Simulation summary

r2SCAN+U+rVV10 run on Ag2CoF5 (Pbam) finished: m(Ag) = 0.25 μB, m(Co) = 2.79 μB
r²SCAN run on Ba2Cu3In (Fmmm, orthorhombic) finished: m(In) = 0.05 μB